Crystal; Symmetry; Case; Method; Surface energy [J/m2]
IrRu; R-3m; (11-20) face, film 5.4 angstroms in thickness; DFT (PBEsol); 3.38